Formula, Symmetry, Functional, Result
Pd3Ag2Au4, C2/m, r2SCAN meta-GGA, palladium 4d density of states at the Fermi energy per eV per palladium atom 0.35; silver 4d density of states at the Fermi energy per eV per silver atom 0.041; gold 5d density of states at the Fermi energy per eV per gold atom 0.078
Zr7Te, Fm-3m, r2SCAN meta-GGA, zirconium 4d density of states at the Fermi energy per eV per zirconium atom 0.94; tellurium 5s density of states at the Fermi energy per eV per tellurium atom 0.023; tellurium 5p density of states at the Fermi energy per eV per tellurium atom 0.053
Sc2IrGe2, P4/mbm, r2SCAN meta-GGA, scandium 3d density of states at the Fermi energy per eV per scandium atom 0.83; iridium 5d density of states at the Fermi energy per eV per iridium atom 0.42; germanium 4s density of states at the Fermi energy per eV per germanium atom 0.019; germanium 4p density of states at the Fermi energy per eV per germanium atom 0.12
BaCaPtAl, R3m, r2SCAN+rVV10, barium 5d density of states at the Fermi energy per eV per barium atom 0.91; calcium 3d density of states at the Fermi energy per eV per calcium atom 0.40; platinum 5d density of states at the Fermi energy per eV per platinum atom 0.23; aluminum 3p density of states at the Fermi energy per eV per aluminum atom 0.90
Sc5Zr4Ag, P4/mmm, r2SCAN meta-GGA, scandium 3d density of states at the Fermi energy per eV per scandium atom 0.84; zirconium 4d density of states at the Fermi energy per eV per zirconium atom 1.03; silver 4d density of states at the Fermi energy per eV per silver atom 0.034
Hf4GaP, I422, r2SCAN meta-GGA, hafnium 5d density of states at the Fermi energy per eV per hafnium atom 0.48; gallium 4s density of states at the Fermi energy per eV per gallium atom 0.017; gallium 4p density of states at the Fermi energy per eV per gallium atom 0.14; phosphorus 3p density of states at the Fermi energy per eV per phosphorus atom 0.053
As8Te9, R-3m, r2SCAN+rVV10, arsenic 4s density of states at the Fermi energy per eV per arsenic atom 0.003; arsenic 4p density of states at the Fermi energy per eV per arsenic atom 0.036; tellurium 5s density of states at the Fermi energy per eV per tellurium atom 0.003; tellurium 5p density of states at the Fermi energy per eV per tellurium atom 0.020
Fe3Si, Immm, r2SCAN meta-GGA, iron 3d density of states at the Fermi energy per eV per iron atom 0.53; silicon 3p density of states at the Fermi energy per eV per silicon atom 0.21
VW4Mo3, Immm, r2SCAN meta-GGA, vanadium 3d density of states at the Fermi energy per eV per vanadium atom 0.57; tungsten 5d density of states at the Fermi energy per eV per tungsten atom 0.32; molybdenum 4d density of states at the Fermi energy per eV per molybdenum atom 0.34
Y3Co4, Immm, r2SCAN meta-GGA, yttrium 4d density of states at the Fermi energy per eV per yttrium atom 0.20; cobalt 3d density of states at the Fermi energy per eV per cobalt atom 0.19
GdFeSb3, Pbcm, r2SCAN meta-GGA, gadolinium 5d density of states at the Fermi energy per eV per gadolinium atom 0.20; gadolinium 4f density of states at the Fermi energy per eV per gadolinium atom 0.039; iron 3d density of states at the Fermi energy per eV per iron atom 0.73; antimony 5s density of states at the Fermi energy per eV per antimony atom 0.028; antimony 5p density of states at the Fermi energy per eV per antimony atom 0.23
Gd2Co2Al, Immm, r2SCAN meta-GGA, gadolinium 5d density of states at the Fermi energy per eV per gadolinium atom 0.59; gadolinium 4f density of states at the Fermi energy per eV per gadolinium atom 0.030; cobalt 3d density of states at the Fermi energy per eV per cobalt atom 0.74; aluminum 3p density of states at the Fermi energy per eV per aluminum atom 0.59
CaRhCu4, F-43m, r2SCAN meta-GGA, calcium 3d density of states at the Fermi energy per eV per calcium atom 0.21; rhodium 4d density of states at the Fermi energy per eV per rhodium atom 1.05; copper 3d density of states at the Fermi energy per eV per copper atom 0.078
Fe3Pt12Al, P4/mmm, r2SCAN meta-GGA, iron 3d density of states at the Fermi energy per eV per iron atom 0.33; platinum 5d density of states at the Fermi energy per eV per platinum atom 0.76; aluminum 3p density of states at the Fermi energy per eV per aluminum atom 0.10
PuAu2Zn3, P6/mmm, r2SCAN meta-GGA, plutonium 6d density of states at the Fermi energy per eV per plutonium atom 0.71; plutonium 5f density of states at the Fermi energy per eV per plutonium atom 4.05; gold 5d density of states at the Fermi energy per eV per gold atom 0.082; zinc 3d density of states at the Fermi energy per eV per zinc atom 0.009
Mg3HfPd4, I4/mmm, r2SCAN meta-GGA, hafnium 5d density of states at the Fermi energy per eV per hafnium atom 1.30; palladium 4d density of states at the Fermi energy per eV per palladium atom 0.24
Mn2CrTe6, P-31m, r2SCAN+rVV10, manganese 3d density of states at the Fermi energy per eV per manganese atom 0.082; chromium 3d density of states at the Fermi energy per eV per chromium atom 0.10; tellurium 5s density of states at the Fermi energy per eV per tellurium atom 0.004; tellurium 5p density of states at the Fermi energy per eV per tellurium atom 0.33